First-principles data

Crystal, Space group, System, Method, Remark, Result
SiI₃N(C(CH₃)(NCH(CH₃)₂))(CH(CH₃)₂)* → iPr-amd* + SiI₃* on Ni/Si-terminated NiSi(010) (axes b < a < c), -, "iPr-amd: N,N'-diisopropylacetamidinate", rev-vdW-DF2, "not checked against measurements; the surface itself rearranges; a lower, chelated state may have been missed; an adsorbate has partly split", "reaction energy E_rxn, non-interacting separate adsorbates -2.78 eV"
TaSi₂, P6₂22, bismuth incorporated on the silicon sublattice (Bi(Si)), r²SCAN, not checked against measurements, "Bi impurity formation energy, referenced to bulk Bi and bulk Si 3.55 eV"
Mo₂C, Pbcn, "vacancy-assisted calcium migration, on the Mo site, paired with a V_Mo, axes a < c < b", RPBE on r2SCAN geometries, not checked against measurements, solute–vacancy binding enthalpy at 0 K (positive when the pair is bound) 1.19 eV
monoclinic HfO₂, -, "barium–niobium complex (Ba(Hf)–Nb(Hf)), charge -2, spin 1/2, about C1 symmetry, nucleus: O with 1 Nb at 1.92 Å, 1 Hf at 1.98 Å and 1 Ba at 2.37 Å, 1.92 Å from the atom with the most spin", r2SCAN on HSE06 geometries, -, ¹⁷O CQ 2.75 MHz; net spin within the atom's Voronoi cell 0.004 electrons
Mo3Al, Pm-3n, "Cd on Al's site, rich limits set by the pure elements or spontaneous vacancies, ignoring other compounds", r²SCAN, not checked against measurements, "defect formation energy of dissolved Cd, Mo-rich chemical potentials, bulk Cd reference 1.37 eV; defect formation energy of dissolved Cd, Al-rich chemical potentials, bulk Cd reference 2.39 eV"
SiGe (F-43m) with Be on 3.12% of the Si sites (7.3×10²⁰ cm⁻³), -, "ordered alloy, periodic array of neutral dopants, at the undoped r2SCAN lattice, no spin-orbit coupling", r²SCAN, the same calculation in HSE06 missed its lab check, "plasma effective mass of holes (undoped host, rigid bands, same carrier density) 0.347 m_0; unscreened ħω_p (undoped host, rigid bands, same hole concentration) 2.41 eV"
gaseous InMeI, -, name: iodo(methyl)indium, binary-encounter-Bethe (BEB) theory on G0W0 levels//ωB97X-D3(BJ), not checked against measurements, "electron-impact ionization rate constant (Maxwellian EEDF, Te = 2 eV) 1e-15 m³/s; electron-impact ionization rate constant (Maxwellian EEDF, Te = 3 eV) 6.1e-15 m³/s; electron-impact ionization rate constant (Maxwellian EEDF, Te = 5 eV) 3e-14 m³/s; electron-impact ionization rate constant (Maxwellian EEDF, Te = 10 eV) 1.2e-13 m³/s"
α-cristobalite SiO₂(101) surface with 4.9 single silanol groups/nm², -, "reaction O-AlMeCl* + H → O-AlCl* + CH4 (ligand's removal by a hydrogen atom; following O-H* + AlMe2Cl → O-AlMeCl* + CH4; the grafted Al is bonded to one O and one OH of the surface), 1.63 nm² surface cell", r2SCAN+rVV10, -, TS bond length of the new H-C bond 1.50 Å; TS bond length of the scissile Al-C bond 2.18 Å; lower bound on the imaginary barrier frequency ω‡ 1190 1/cm
Si–O bond scission of Si(CH₃)₂–O by aqueous HF₂⁻ in cyclic Si(CH₃)₂O(SiH₂O)₂ (cluster model for a low-dielectric-constant organosilicate), -, "3 extra explicit H2O, [etchant] = 1 M, associative pathway", r2SCAN-D4/SMD//B3LYP-D4, this method missed its lab check, largest free energy barrier at 25 °C measured from the reactants or any preceding minimum 87.7 kJ mol⁻¹; log10 of the pseudo-first-order Eyring rate constant per bond in s⁻¹ at 25 °C and 1 mol/L etchant -2.6
theta-Al₂O₃, -, "nitrogen–silicon complex (N(O)–Si(Al)), charge +1, spin 1/2, on the Al site with 4 O at a mean 1.77 Å and the O site with 3 Al at a mean 1.79 Å, about C1 symmetry, nucleus: Al with 5 O at 1.87 to 2.00 Å and 1 N at 1.97 Å, 1.97 Å from the atom with the most spin", DD-PBE0 on HSE06 geometries, the isotropic part lacks core polarization, isotropic hyperfine parameter a for ²⁷Al -23.5 MHz; axial part b of the aluminum-27 hyperfine interaction (A∥ = A_iso + 2b) 0.65 MHz
the gas-phase protolysis Pt(CH3)2(cod) + PH3 → Pt(CH3)(PH2)(cod) + CH4, -, "cod: 1,5-cyclooctadiene", ωB97M-V//ωB97X-D3(BJ), this method missed its lab check on activation energies, "ΔHTS (298 K, singlet, step 1 of 2, vs. separated reactants) 89.5 kJ mol⁻¹"
bixbyite Y₂O₃, -, "nitrogen–hydrogen complex (N(O)–Hᵢ), charge state 0, C1 symmetry", r²SCAN, -, H···O distance from the defect H atom to the nearest acceptor it points toward 2.181 Å; d(N–H) at the defect 1.032 Å; total magnetic moment (spin contribution) 0 Bohr magnetons
"second transition state in the aqueous cleavage of the Si-Si bond of SiF2-Si on an edge of a ten-atom cage cut from silicon and capped with H, as on a (100) face (a cluster model of silicon) by water (helped by H3PO4)", -, "3 further explicit waters, etchant at 1 mol/L, associative path; at this point: Si-Si breaks and 2 H transfers", B3LYP-D4/C-PCM, -, distance between the central Si and the leaving Si 3.459 Å; imag. freq. (abs. value) 64 1/cm
MoP, P-6m2, "Ge migration by the vacancy mechanism, on P's site, paired with a vacancy of P", r²SCAN, not checked against measurements; activation energies built on it missed their lab check, "barrier to migration parallel to the (001) plane 1.93 eV; upper bound on the migration barrier for three-dimensional diffusion 4.07 eV; E_saddle,max (solute hops) − E_min (solute–vacancy pair) 1.80 eV"
MgO, Fm-3m, "Ni on Mg's site, net spin 2 μB at charge 0 and 1 μB at charge -1", r²SCAN, "the carrier changes its orbital on the way; from an extrapolated curve; such barriers missed their lab check, and real ones can be far lower", "classical electron capture barrier at charge 0 from the configuration coordinate diagram 0.05 eV; Marcus barrier height for electron trapping at the defect with charge 0 0.05 eV; Marcus-theory energy barrier to hole capture, initial charge -1 2.37 eV"
MoSi₂, I4/mmm, "(001) cleavage through a layer of substitutional Re on Mo sites, C11b structure, 2.44 Re per nm² or 1 per 4 primitive cells of the plane, charge-neutral cell, cleaved between atomic planes 1.33 Å apart, Si-terminated on both sides", r2SCAN+rVV10 on r2SCAN geometries, not checked against measurements, "change in work of separation per Re solute atom vs. the undoped crystal, without surface relaxation -0.16 eV; ideal cleavage strength (rigid separation, estimated at the opening where the r2SCAN stress peaks) 37.1 GPa; relative change in maximum cleavage stress with respect to the pristine crystal, estimated at the separation where the r²SCAN traction peaks 2.2 %"